{"compound": "Mo(Si) Σ3 (112)/[1-10] symmetric tilt grain boundary, bcc Mo host with Si at the boundary", "system": "solute swapped for a Mo atom 1.4 Å from the plane of the boundary, one per 0.73 nm² of boundary area", "method": "DFT (r2SCAN)", "remark": "this method missed its lab check", "segregation energy from substitutional solution in bulk molybdenum (negative when the solute is bound) [eV]": -0.19}